tetragonal Fe2Ir3Zn (P4/mmm), (110) slab, film thickness 5.7 Å
functional: PBEsol
mean nearest-neighbour (NN) spacing: 2.529 Å
extent of the slab's atomic coordinates along the surface normal: 4.278 Å
shortest interatomic contact: 2.471 Å

AgCuIn2Se4 (I-42m), (100) surface, 5.9 Å film
functional: r2SCAN
mean nearest-neighbour (NN) spacing: 2.421 Å
extent of the slab's atomic coordinates along the surface normal: 6.552 Å
shortest interatomic contact: 2.348 Å

monoclinic InGa2PSb2 (Cm), (010) slab, film thickness 6.4 Å
functional: HSE06
mean nearest-neighbour (NN) spacing: 2.491 Å
extent of the slab's atomic coordinates along the surface normal: 5.032 Å
shortest interatomic contact: 2.323 Å

cubic Ti6Ga2C (Fm-3m), (111) slab, film thickness 18.7 Å
functional: PBEsol
mean nearest-neighbour (NN) spacing: 2.237 Å
extent of the slab's atomic coordinates along the surface normal: 16.49 Å
shortest interatomic contact: 2.034 Å

PtAg5, (10-10) thin film, film thickness ca. 13 Å, Miller–Bravais indices {11-20} in the hexagonal parent, Hg substitution at the outermost Ag positions
functional: PBEsol
mean nearest-neighbour (NN) spacing: 2.797 Å
distance between the outermost atomic planes: 11.58 Å
distance from a substituent to the closest unsubstituted atom of the slab: 2.770 Å

Cu2HgGeSSe3 (Cm), (010) surface, 8.0 Å film
functional: r2SCAN
mean nearest-neighbour (NN) spacing: 2.312 Å
extent of the slab's atomic coordinates along the surface normal: 8.202 Å
shortest interatomic contact: 2.128 Å

monoclinic Cs2TeO2F4 (C2/m), (010) slab, film thickness 12.5 Å
functional: HSE06
mean nearest-neighbour (NN) spacing: 2.132 Å
extent of the slab's atomic coordinates along the surface normal: 11.87 Å
shortest interatomic contact: 1.797 Å

monoclinic TlNbOF4 (C2), (100) slab, film thickness 13.9 Å
functional: PBEsol
mean nearest-neighbour (NN) spacing: 1.991 Å
extent of the slab's atomic coordinates along the surface normal: 12.86 Å
shortest interatomic contact: 1.778 Å

tetragonal ScTi4Ir5 (P4/mmm), (110) slab, film thickness 4.2 Å
functional: r2SCAN
mean nearest-neighbour (NN) spacing: 2.587 Å
extent of the slab's atomic coordinates along the surface normal: 2.233 Å
shortest interatomic contact: 2.488 Å

tetragonal Zr2N (I41/amd), (110) slab, film thickness 7.9 Å
functional: r2SCAN
mean nearest-neighbour (NN) spacing: 2.169 Å
extent of the slab's atomic coordinates along the surface normal: 6.392 Å
shortest interatomic contact: 2.082 Å

WRuB4 (P-6m2), (11-20) surface, 4.4 Å film
functional: r2SCAN
mean nearest-neighbour (NN) spacing: 1.869 Å
extent of the slab's atomic coordinates along the surface normal: 2.719 Å
shortest interatomic contact: 1.694 Å

monoclinic BiTe2 (C2/m), 2D sheet, 3-layer
functional: r2SCAN+D3(BJ)
mean nearest-neighbour (NN) spacing: 2.851 Å
distance between the outermost atomic planes: 14.03 Å
mean spacing of neighbouring layers: 5.231 Å